Calculated properties

| Compound | Space group | Theory | Result | measured |
|---|---|---|---|---|
| FeNaKO₃ | C2/c | r2SCAN+U shifted to the HSE06 gap | refractive index for 589 nm light polarised at an angle of 30° to the a-axis 1.87; refractive index along the b axis at 589 nm 2.23; n(589 nm) at 22° from c 2.42 | - |
| NpIn₂Cl₄F₂ | C2/m | r2SCAN+rVV10 shifted to the HSE06 gap | n(589 nm) at 47° from c 2.00; refractive index along the b axis at 589 nm 2.12; refractive index for 589 nm light polarised at an angle of 37° to the a-axis 2.18 | - |
| YSr₂NaSe₄ | P2/m | r2SCAN+rVV10 shifted to the HSE06 gap | n(589 nm) at 44° from c 2.39; refractive index along the b axis at 589 nm 2.43; refractive index for 589 nm light polarised at an angle of 25° to the a-axis 2.50 | - |
| chalcopyrite-type zinc silicon phosphide | - | r2SCAN shifted to the HSE06 gap | n⊥c (λ = 589 nm) 3.28; refractive index along the c axis at 589 nm 3.31 | refractive index = 3.31 (at 600 nm, in the basal plane, 300 K) |
| C₁₆H₁₈ClNO₂S | P-1 | r2SCAN+rVV10 shifted to the HSE06 gap | refractive index for 589 nm light polarised at an angle of 40° to the a-axis 1.66; refractive index n at 38° from [010] (λ = 589 nm) 1.79; n(589 nm) at 33° from c 1.84 | - |
| ZrCuTlS₃ | Cmcm | r2SCAN shifted to the HSE06 gap | na(589 nm) 3.24; refractive index along the b axis at 589 nm 3.19; refractive index along the c axis at 589 nm 3.57 | - |
| HfCsS₃ | C2/c | r2SCAN+rVV10 shifted to the HSE06 gap | refractive index for 589 nm light polarised at an angle of 5° to the a-axis 2.24; refractive index along the b axis at 589 nm 2.35; n(589 nm) nearly ⊥ ab 2.49 | - |
| Na₃GdB₂O₆ | P2₁/c | r2SCAN shifted to the HSE06 gap | n(589 nm) at 58° from c 1.65; refractive index along the b axis at 589 nm 1.67; refractive index for 589 nm light polarised at an angle of 26° to the a-axis 1.68 | - |
| AgSr₂F₆ | P-1 | r2SCAN shifted to the HSE06 gap | refractive index n at 42° from [010] (λ = 589 nm) 1.49; n(589 nm) at 52° from c 1.60; n(589 nm) at 45° from c 1.67 | - |
| CdRb₂Cs₂P₂ | R-3m | r2SCAN+rVV10 shifted to the HSE06 gap | n⊥c (λ = 589 nm) 2.50; refractive index along the c axis at 589 nm 3.16 | - |
| VTi₂Cl₆ | C2/m | r2SCAN+U+rVV10 shifted to the HSE06 gap | refractive index for 589 nm light polarised at an angle of 28° to the a-axis 1.85; n(589 nm) at 43° from c 1.99; refractive index along the b axis at 589 nm 2.06 | - |
| K2GaNpCl6 | R3 | r2SCAN+rVV10 shifted to the HSE06 gap | n⊥c (λ = 589 nm) 1.72; refractive index along the c axis at 589 nm 1.73 | - |
| SnCoLi₂O₄ | P2/m | r2SCAN+U shifted to the HSE06 gap | refractive index n at 589 nm for polarisation normal to (100) 1.88; refractive index along the c axis at 589 nm 1.95; refractive index along the b axis at 589 nm 1.96 | - |
| CsPbTmBr6 | P312 | r2SCAN+rVV10 shifted to the HSE06 gap | n⊥c (λ = 589 nm) 1.90; refractive index along the c axis at 589 nm 1.85 | - |
| orthorhombic ytterbium ferrite | - | r2SCAN+U shifted to the HSE06 gap | na(589 nm) 2.19; refractive index along the b axis at 589 nm 2.16; refractive index along the c axis at 589 nm 2.13 | - |
| NaSb(PO4)2 | C2/m | r2SCAN shifted to the HSE06 gap | refractive index for 589 nm light polarised at an angle of 31° to the a-axis 1.63; refractive index along the b axis at 589 nm 1.64; n(589 nm) at 31° from c 1.70 | - |